First-principles data

| Formula | Symmetry | Theory | Result |
|---|---|---|---|
| cubic Ca1 S2 | #205 | HSE06+D3(BJ) | calculated smallest direct gap 3.901 eV |
| trigonal Na2 Sb2 Th1 | #164 | r²SCAN+SOC | atomic volume 32 Å3/atom |